Q: What does optB88-vdW//rev-vdW-DF2 give for the reaction Ru(tmm)(CO)3* → Ru(CH2C(CH)CH2)(CO)3* + H* on Ru(10-15) precovered with 2.4 tmm per nm² (1.69 nm² cell, tmm: trimethylenemethane) (remark: the same calculation in rev-vdW-DF2 missed its lab check on clean surfaces' barriers; a ligand is bound by another atom than usual; the barrier may be far too high, as the path may not begin at the reactant's lowest pose)?
A: The activation energy from the adsorbed reactant is 1.03 eV.

Q: What does r2SCAN+rVV10 give for Br-adsorbed W(110) (θ = 10.6 Br/nm², initially adsorbate-free surface) (A = 0.85 nm² per surface cell) (remark: this method missed its lab check on level shifts)?
A: The WF is 4.93 eV and the ΔΦ relative to the unmodified surface is 0.00 eV.

Task: estimate the optB88-vdW//rev-vdW-DF2 result for the reaction AlCl3I* → AlCl2I* + Cl* on Al/Cu-terminated θ-CuAl2(101) (remark: the same calculation in rev-vdW-DF2 missed its lab check).
Answer: activation energy from the adsorbed reactant 0.00 eV

Q: What does transition-state theory on RPBE//r2SCAN+rVV10 give for the etch step (*N)2SiF2 + COF2(g) → (*N)SiF3 + *N(COF) (COF2 breaking the Si-N back bond; once the site has reacted with 1 HF; the site also has a dative bond to *NH2) on (0001) surface of β-Si3N4 terminated by F (6.0 nm⁻²) and NH (6.0 nm⁻²) (1.50 nm² slab model) (remark: r2SCAN+rVV10 missed its lab check on barriers)?
A: The log10 reaction rate (s⁻¹ per free site, from gas, 1 Torr, 25 °C) is -37.0, the log10 reaction rate (s⁻¹ per free site, from gas, 1 Torr, 250 °C) is -21.2 and the log10 reaction rate (s⁻¹ per free site, from gas, 1 Torr, 600 °C) is -12.6.

Q: What does r2SCAN give for an O atom (bonded to 4 In; to 3 In without the defect; 3.33 Å from the defect) at an O vacancy (charge 0; the missing O was bonded to 2 In and 1 Zn; nearest metals Zn at 1.7 Å, In at 2.1 Å, In at 2.5 Å, Zn at 2.7 Å and In at 3.0 Å) in amorphous InZnO_x (In/Zn = 5/1) (remark: such values missed their lab check; a learned potential made the glass; it may ionize in a larger cell)?
A: The NQCC C_Q for ¹⁷O is -2.72 MHz and the η (EFG) is 0.66.

Q: What does transition-state theory with Eckart tunneling on ωB97M-V//ωB97X-D3(BJ) give for the vapor-phase conversion of ReF6 and AlCl3 into ReClF5 and AlCl2F by exchange of ligands (remark: not checked against measurements; overstated, as the saddle lies below the reactants; strong spin-orbit coupling is left out)?
A: The log10(k_∞/k_coll) at 100 °C is -4.5, the log10(k_∞/k_coll) at 200 °C is -4.8, the log10(k_∞/k_coll) at 300 °C is -4.9 and the log10(k_∞/k_coll) at 400 °C is -5.0.

Q: What does HSE06 on r2SCAN geometries give for a Zn atom (bonded to 4 O; to 5 O without the defect; 2.70 Å from the defect) at an O vacancy holding two H (charge 0; as two H on metals; the missing O was bonded to 1 Ga and 3 Zn; nearest metals Ga at 1.8 Å, Zn at 2.0 Å, Zn at 2.7 Å, Zn at 2.8 Å and Zn at 3.1 Å) in amorphous GaZnO_x (Ga/Zn = 1/5) (remark: such values missed their lab check; a learned potential made the glass)?
A: The nuclear quadrupole coupling constant C_Q of ⁶⁷Zn is 28.8 MHz.

Task: estimate the r2SCAN+rVV10 + harmonic transition-state theory on rescaled r2SCAN geometries and vibrations result for Br_{i} diffusion in ruthenium monosilicide (RuSi) (Pm-3m, cubic) (the diffusing bromine pushes a host silicon atom off its site and takes its place along the way) (remark: not checked against measurements; the small cell strains the interstitial, raising its energy; the small cell strains the saddle, raising its energy; one saddle of the network is mostly a move of host atoms, with an assumed prefactor; the barrier differs much at the rougher settings that chose the path; most of the impurity would be trapped at vacancies, so a measured diffusivity would be lower).
Answer: base-10 logarithm of the diffusivity D (m²/s) at 100 °C -22.4, base-10 logarithm of the diffusivity D (m²/s) at 400 °C -15.5, base-10 logarithm of the diffusivity D (m²/s) at 800 °C -12.5, apparent activation energy of the diffusion coefficient at 400 °C 1.10 eV and log10 of the diffusion pre-exponential factor D_0 (m²/s) at 400 °C -7.2

Task: estimate the ωB97M-V//r2SCAN+rVV10 result for the reaction Zn* + 2 F* + 2 PEt3(g) → Zn vacancy + ZnF2(PEt3)2(g) at a top Zn atom (originally bonded to 5 F) on ZnF2 surface with (110) orientation (A = 1.65 nm² per surface cell) (remark: not checked against measurements).
Answer: energy of the overall reaction per atom removed 1.70 eV

Q: What does r2SCAN on r2SCAN+rVV10 geometries give for a Si atom (in Cl3Si; bonded to 3 Cl, and to O of the surface) of reacted SiCl4 (split into Cl3Si (on O) and Cl (on La)) on hydroxylated hexagonal La2O3(0001) (10.0 OH/nm²) (coverage 0.83 × 10¹⁴ cm⁻²) (remark: one of several forms of this termination; the surface is metastable, as it has a lower form; other products may be lower; a little less sure, as it converged slowly)?
A: The Bader charge on Si in the core-hole state, including the charge of the hole is 2.63 e and the extra electrons in the adsorbate's Bader volumes with the core hole relative to the ground state (overestimate of charge transfer) is 0.31.

Q: What does LAK ΔSCF on r2SCAN geometries give for an In atom (with a share of the trapped electrons; neighbours O at 2.03, 2.17 and 2.18 Å; nearest metal Zn at 2.51 Å; 3.35 Å from the defect) at interstitial H (charge -1; as a hydroxyl; nearest metals Zn at 2.5 Å, Zn at 2.6 Å, Zn at 2.7 Å, Zn at 2.7 Å and In at 2.9 Å) in amorphous InZnO_x (In/Zn = 1/3) (remark: not checked against measurements; a learned potential made the glass; it may ionize in a larger cell; metals trap two of the electrons, and in HSE06 such forms are almost never as stable as charge +1; includes a lasting rearrangement of the glass; without the cell's charged background, about 0.2 eV higher per unit of positive charge)?
A: The In 3d XPS binding energy shift vs. the mean over In atoms in the defect-free film is -0.50 eV.

Task: estimate the PBEsol ΔSCF on r2SCAN+rVV10 geometries result for a surface O atom (bonded to 2 Al, and to C of the adsorbate; 1.3 Å below the adsorbate-free surface's top heavy atom) beside intact adsorbed acetic acid on hydroxylated (1-102)-oriented α-Al2O3 slab with 4.1 singly coordinated and 4.1 bridging OH groups per nm² (coverage 0.82 × 10¹⁴ cm⁻²) (remark: a bond of the surface opens).
Answer: BE(O 1s) relative to E_vac of the surface prior to adsorption (single-line experimental calibration) 536.77 eV and O 1s chemical shift referenced to the substrate's own O 1s line 0.90 eV